Simulation summary

r2SCAN with a full core hole run on amorphous In-Ga oxide (In:Ga = 1:5), O atom (neighbours Ga at 1.85 Å (which has 4 O), Ga at 1.85 Å (4 O), Ga at 1.97 Å (5 O); 2.5 Å from the defect) at an O vacancy (charge 0; the missing O was bonded to 3 Ga; nearest metals Ga at 1.5 Å, Ga at 2.0 Å, Ga at 2.1 Å, In at 3.5 Å and Ga at 3.7 Å), 1 eV broadening, energy scale calibrated to ZnO's measured peak (remark: such values missed their lab check; a learned potential made the glass) finished: onset of the O K-edge absorption (where the cross-section reaches 0.25 Mb) = 532.44 eV, centroid of the O K-edge absorption (over 528 to 548 eV) = 539.03 eV, peak energy of the O K-edge absorption (1st of 4 peaks) = 533.7 eV, peak energy of the O K-edge absorption (2nd of 4 peaks) = 536.7 eV, peak energy of the O K-edge absorption (3rd of 4 peaks) = 539.5 eV, peak energy of the O K-edge absorption (4th of 4 peaks) = 541.2 eV
HSE run on α-quartz SiO2 (space group P3221), P on Si's site next to a vacancy of Si, net spin 0 μB at charge -1 and 1 μB at charge -2 (remark: a lower electronic state was found; one charge is never the lowest (negative U); such energies were too low in their lab check) finished: vertical photoionization energy (electron release from charge -2) = 6.02 eV, vertical emission energy if radiative (hole capture at charge -2) = 1.80 eV